Ru(112̄0) slab (R3̄m, no. 166), 6.7 Å thick film
functional: r2SCAN
work function: 4.48 eV
measured: Ru (P63/mmc): work function 4.5 eV